{"formula": "Ge2BiSbSe5", "sg": "Cm", "case": "neutral Bi-on-Ge antisite (site 1 of 2), 36-atom cell", "xc": "r2SCAN meta-GGA", "average displacement of first-nearest-neighbor atoms away from the defect site [Å]": 0.073, "displacement d_max of the most displaced host atom [Å]": 0.156}
{"formula": "Pd9CuIn2", "sg": "P4/mmm, No. 123", "case": "neutral Cu antisite on the In site, cell size N_atoms = 24", "xc": "r2SCAN meta-GGA", "average displacement of first-nearest-neighbor atoms away from the defect site [Å]": -0.038, "displacement d_max of the most displaced host atom [Å]": 0.060}
{"formula": "Ti3GaC", "sg": "Cmmm, No. 65", "case": "neutral Ti antisite on the Ga site, cell size N_atoms = 30", "xc": "r2SCAN meta-GGA", "average displacement of first-nearest-neighbor atoms away from the defect site [Å]": 0.008, "displacement d_max of the most displaced host atom [Å]": 0.161}
{"formula": "MgLa2Pd3As4", "sg": "P-4m2, No. 115", "case": "neutral vacant Pd site (4-fold site), cell size N_atoms = 40", "xc": "r2SCAN meta-GGA", "average displacement of first-nearest-neighbor atoms away from the defect site [Å]": -0.014, "displacement d_max of the most displaced host atom [Å]": 0.020}